DFT results

We ran r2SCAN meta-GGA on a neutral platinum vacancy defect in fluorite-type Al2Pt [Fm-3m] (24-atom host supercell) and found that its mean radial displacement of the defect's first coordination shell (positive outward) is 0.056 angstrom and its largest host-atom relaxation distance is 0.056 angstrom. When a neutral tin vacancy defect (site 1 of 3) in GeO8Sn3 [Pmmm] (24-atom host supercell) is calculated with DFT (PBEsol), the mean radial displacement of the defect's first coordination shell (positive outward) is 0.032 angstrom and the largest host-atom relaxation distance is 0.054 angstrom. We ran DFT (PBE) on a neutral nitrogen vacancy defect in rock-salt HfN [Fm-3m] (32-atom host supercell) and found that its mean radial displacement of the defect's first coordination shell (positive outward) is -0.013 angstrom and its largest host-atom relaxation distance is 0.028 angstrom. When a neutral S vacancy (site 5 of 6) in MgHg2Zn3S6 [Cm] (24-atom cell) is calculated with DFT (PBE), the mean radial displacement of the defect's first coordination shell (positive outward) is -0.130 angstrom and the largest host-atom relaxation distance is 0.724 angstrom. We ran DFT (PBE) on a neutral Ge vacancy (site 4 of 9) in Ge9Si [Cm] (30-atom cell) and found that its mean radial displacement of the defect's first coordination shell (positive outward) is -0.310 angstrom and its largest host-atom relaxation distance is 0.341 angstrom. We ran DFT (PBEsol) on a neutral selenium vacancy defect in Ge3SSeTe [P3m1] (24-atom host supercell) and found that its mean radial displacement of the defect's first coordination shell (positive outward) is -0.219 angstrom and its largest host-atom relaxation distance is 0.800 angstrom. When a neutral zinc vacancy defect in MgO2Zn [P3m1] (36-atom host supercell) is calculated with DFT (PBEsol), the mean radial displacement of the defect's first coordination shell (positive outward) is 0.283 angstrom and the largest host-atom relaxation distance is 0.625 angstrom. We ran DFT (PBE) on a neutral In vacancy in YSc2InN4 [I-4m2] (32-atom cell) and found that its mean radial displacement of the defect's first coordination shell (positive outward) is 0.110 angstrom and its largest host-atom relaxation distance is 0.115 angstrom. When a neutral zirconium antisite on the hafnium site in HfO4Zr [I41/a] (24-atom host supercell) is calculated with DFT (PBE), the mean radial displacement of the defect's first coordination shell (positive outward) is 0.015 angstrom and the largest host-atom relaxation distance is 0.016 angstrom. When a neutral phosphorus vacancy defect (site 1 of 4) in AsGa3P2 [P1] (24-atom host supercell) is calculated with DFT (PBEsol), the mean radial displacement of the defect's first coordination shell (positive outward) is -0.163 angstrom and the largest host-atom relaxation distance is 0.601 angstrom. We ran DFT (PBE) on a neutral indium vacancy defect in zinc-blende InP [F-43m] (32-atom host supercell) and found that its mean radial displacement of the defect's first coordination shell (positive outward) is -0.140 angstrom and its largest host-atom relaxation distance is 0.140 angstrom. When a neutral gallium vacancy defect (site 3 of 3) in Al2Ga3In3N8 [P3m1] (48-atom host supercell) is calculated with DFT (PBE), the mean radial displacement of the defect's first coordination shell (positive outward) is 0.362 angstrom and the largest host-atom relaxation distance is 0.405 angstrom. We ran DFT (PBEsol) on a neutral boron vacancy defect (next to 3 As and 1 Sb) in AsB2Sb [R3m] (28-atom host supercell) and found that its mean radial displacement of the defect's first coordination shell (positive outward) is -0.026 angstrom and its largest host-atom relaxation distance is 0.248 angstrom. When a neutral Pd vacancy in PdSe [P-3m1] (36-atom cell) is calculated with DFT (PBEsol), the mean radial displacement of the defect's first coordination shell (positive outward) is -0.044 angstrom and the largest host-atom relaxation distance is 0.113 angstrom. We ran PBE+D3(BJ) on a neutral Se-on-Bi antisite (site 6 of 6) in Bi3Te2Se [P3m1] (36-atom cell) and found that its mean radial displacement of the defect's first coordination shell (positive outward) is -0.031 angstrom and its largest host-atom relaxation distance is 0.056 angstrom. We ran DFT (PBEsol) on a neutral aluminum vacancy defect in zinc-blende AlSb (54-atom host supercell) and found that its mean radial displacement of the defect's first coordination shell (positive outward) is -0.278 angstrom and its largest host-atom relaxation distance is 0.278 angstrom. When a neutral sulfur antisite on the tungsten site (site 4 of 4) in SSe7W4 [P3m1] (36-atom host supercell) is calculated with PBE+D3(BJ), the mean radial displacement of the defect's first coordination shell (positive outward) is 0.063 angstrom and the largest host-atom relaxation distance is 0.115 angstrom. We ran DFT (PBE) on a neutral scandium antisite on the antimony site in rock-salt SbSc [Fm-3m] (32-atom host supercell) and found that its mean radial displacement of the defect's first coordination shell (positive outward) is 0.121 angstrom and its largest host-atom relaxation distance is 0.985 angstrom. When a neutral gallium antisite on the aluminum site in AlAs2Ga2P [Imm2] (30-atom host supercell) is calculated with DFT (PBE), the mean radial displacement of the defect's first coordination shell (positive outward) is 0.007 angstrom and the largest host-atom relaxation distance is 0.010 angstrom. When a neutral germanium vacancy defect (site 2 of 2) in Ge2O8SiSn [Imm2] (36-atom host supercell) is calculated with r2SCAN meta-GGA, the mean radial displacement of the defect's first coordination shell (positive outward) is 0.106 angstrom and the largest host-atom relaxation distance is 0.344 angstrom. We ran r2SCAN meta-GGA on a neutral Ge vacancy (site 1 of 3) in SnGe3O8 [P2] (24-atom cell) and found that its mean radial displacement of the defect's first coordination shell (positive outward) is 0.083 angstrom and its largest host-atom relaxation distance is 0.195 angstrom. When a neutral germanium vacancy defect in C2GeSi2Sn [Cm] (36-atom host supercell) is calculated with r2SCAN meta-GGA, the mean radial displacement of the defect's first coordination shell (positive outward) is -0.207 angstrom and the largest host-atom relaxation distance is 0.401 angstrom. We ran DFT (PBEsol) on a neutral silicon vacancy defect (site 4 of 5) in Ge6Si5Sn [Cm] (36-atom host supercell) and found that its mean radial displacement of the defect's first coordination shell (positive outward) is -0.221 angstrom and its largest host-atom relaxation distance is 0.323 angstrom. We ran DFT-LDA on a neutral Sn vacancy (site 2 of 2) in SnGe3 [P3m1] (32-atom cell) and found that its mean radial displacement of the defect's first coordination shell (positive outward) is -0.550 angstrom and its largest host-atom relaxation distance is 0.599 angstrom. When a neutral iron antisite on the cobalt site in CoFe [Cmmm] (32-atom host supercell) is calculated with DFT (PBEsol), the mean radial displacement of the defect's first coordination shell (positive outward) is -0.001 angstrom and the largest host-atom relaxation distance is 0.015 angstrom. We ran PBE+D3(BJ) on a neutral antimony antisite on the tellurium site (site 2 of 5) in SSb4Te5 [P1] (30-atom host supercell) and found that its mean radial displacement of the defect's first coordination shell (positive outward) is -0.075 angstrom and its largest host-atom relaxation distance is 0.189 angstrom. When a neutral gallium antisite on the antimony site in CuAu-ordered AsGa2Sb [P-4m2] (biaxial ε∥ = +2.4% on (001), 32 atoms/cell) is calculated with DFT (PBEsol), the mean radial displacement of the defect's first coordination shell (positive outward) is -0.165 angstrom and the largest host-atom relaxation distance is 0.170 angstrom.